DFT results

- tetragonal NbPd6Sn [P4/mmm, no. 123]: r2SCAN unscreened plasma energy of free electrons 3.15 eV, least unscreened plasma energy over polarisations 3.10 eV, lowest plasmon 19.99 eV, sunlight absorbed by an opaque piece 38 %, daylight through a 10 nm film 12 %, width of hyperbolic range 0.00 eV
- orthorhombic TaAsO4 [Pnna, no. 52]: r2SCAN energy above hull 52 meV/atom, cohesive energy 5.98 eV/atom, density 6.65 g/cm³, formation energy with spin-orbit coupling -2.276 eV/atom
- trigonal Ba3Pd9SbP2 [P-3m1, no. 164]: r2SCAN interband ε2 (0.5 eV) 30, interband ε2 (0.75 eV) 26, interband ε2 (1 eV) 25, interband ε2 (1.25 eV) 18, interband ε2 (1.5 eV) 16, interband ε2 (2 eV) 8.7
- trigonal Y3ScC2Se2 [P3m1, no. 156]: HSE06 computed band gap 0.42 eV
- tetragonal Zr5TaFe4 [P4/mmm, no. 123]: r2SCAN sizes of spin moments (with spin-orbit coupling, Fe) 1.57 μB
- cubic KU2O6 [F-43m, no. 216]: r²SCAN+U volume 16.8 Å³ per atom
- tetragonal BaAg2Zn4 [I4/mmm, no. 139]: r2SCAN shear modulus 28.5 GPa, Young's modulus 74.3 GPa, Poisson ratio 0.30, density 7.54 g/cm³, hydrostatic bulk modulus 62.7 GPa, universal anisotropy index 0.80
- monoclinic Na3Mn2PuO6 [C2/m, no. 12]: HSE06 sizes of the largest moments within atomic spheres (Mn) 4.25 μB, sizes of the largest moments within atomic spheres (Pu) 2.90 μB, sizes of the largest moments within atomic spheres (O) 0.12 μB
- GaSe2 [Pm]: r²SCAN+rVV10 energy above hull 105 meV/atom, cohesive energy 3.29 eV/atom, density 5.02 g/cm³
- hexagonal ScInAl [P-6m2, no. 187]: r2SCAN plasma frequency 4.34 eV, rms Fermi velocity 6.22 ×10⁵ m/s, resistivity times mean free path 17.5 ×10⁻¹⁶ Ω m², lowest plasma frequency 3.56 eV, highest plasma frequency 5.57 eV, resistivity times mean free path along best axis 11.4 ×10⁻¹⁶ Ω m²
- Y4AsPTe2 [P2/m]: r²SCAN+rVV10 plasma frequency 3.82 eV, rms Fermi velocity 6.17 ×10⁵ m/s, resistivity times mean free path 21.7 ×10⁻¹⁶ Ω m², lowest plasma frequency 2.79 eV, highest plasma frequency 4.25 eV, resistivity times mean free path along best axis 17.6 ×10⁻¹⁶ Ω m²
- orthorhombic AlVO4 [Cmcm, no. 63]: r²SCAN shifted to the HSE06 gap onset of direct absorption at 1 per μm 4.77 eV, computed onset above band gap 0.02 eV, onset of direct absorption at 10 per μm 5.10 eV, direct absorption at 589 nm 0.00 per μm, efficiency of an ideal solar cell 0.5 μm thick by direct absorption 0.0 %
- rhombohedral Ba7Pd(BO3)6 [R-3, no. 148]: r2SCAN gap slope with pressure 31.7 meV/GPa, computed gap slope with log volume -2.18 eV, computed least direct gap slope with log volume -2.17 eV, hydrostatic bulk modulus 68.6 GPa
- tetragonal Rb2FeCrF6 [I4/mmm, no. 139]: r²SCAN+U mean Bader charge (Rb) 0.90 e, mean Bader charge (Fe) 1.59 e, mean Bader charge (Cr) 1.58 e, mean Bader charge (F) -0.83 e
- K2Hg3Te2 [C2/m]: r²SCAN+rVV10 shifted to the HSE06 gap refractive index at long wavelengths 3.41, electronic permittivity 11.6, refractive index at 589 nm 3.80, birefringence at long wavelengths 0.253, birefringence at 589 nm 1.362, onset of direct absorption at 1 per μm 0.73 eV
- Sr3Rh4Sn13 [Pm-3n]: r2SCAN states at the Fermi level per eV per atom of its element (Sr 4d) 0.31, states at the Fermi level per eV per atom of its element (Rh 4d) 0.35, states at the Fermi level per eV per atom of its element (Sn 5s) 0.084, states at the Fermi level per eV per atom of its element (Sn 5p) 0.43